Computed values

chromium gallium phosphide Cr6GaP (Pm-3, #200); PBEsol+DMFT; largest persistent d-electron local moment in the paramagnet 0.125 μ_B; highest instantaneous on-site magnetic moment of the d electrons 1.942 μ_B; ratio of the quasiparticle effective mass to the band mass 1.263
TiRhCoIn intermetallic (I-4m2, #119); PBEsol+DMFT; largest persistent d-electron local moment in the paramagnet 0.662 μ_B; highest instantaneous on-site magnetic moment of the d electrons 1.563 μ_B; ratio of the quasiparticle effective mass to the band mass 1.939
Pt5NiCu4 (P4/mmm); PBEsol+DMFT; largest persistent d-electron local moment in the paramagnet 0.417 μ_B; highest instantaneous on-site magnetic moment of the d electrons 1.063 μ_B; ratio of the quasiparticle effective mass to the band mass 1.251
Fe4CoPb2 intermetallic (R-3m, #166); PBEsol+DMFT; largest persistent d-electron local moment in the paramagnet 2.248 μ_B; highest instantaneous on-site magnetic moment of the d electrons 2.560 μ_B
Nb12MoW3 intermetallic (I4/mmm, #139), (001) plane strained biaxially by +0.5%; PBEsol+DMFT; largest persistent d-electron local moment in the paramagnet 0.137 μ_B; highest instantaneous on-site magnetic moment of the d electrons 1.767 μ_B; ratio of the quasiparticle effective mass to the band mass 1.090
Nb2Ge (I4/mcm); PBEsol+DMFT; largest persistent d-electron local moment in the paramagnet 0.133 μ_B; highest instantaneous on-site magnetic moment of the d electrons 1.736 μ_B; ratio of the quasiparticle effective mass to the band mass 1.107
PdNi4Ag intermetallic (F-43m, #216); PBEsol+DMFT; largest persistent d-electron local moment in the paramagnet 0.529 μ_B; highest instantaneous on-site magnetic moment of the d electrons 1.025 μ_B; ratio of the quasiparticle effective mass to the band mass 3.501
MnLi3Zn4 intermetallic (P4/mmm, #123); PBEsol+DMFT; largest persistent d-electron local moment in the paramagnet 2.676 μ_B; highest instantaneous on-site magnetic moment of the d electrons 3.012 μ_B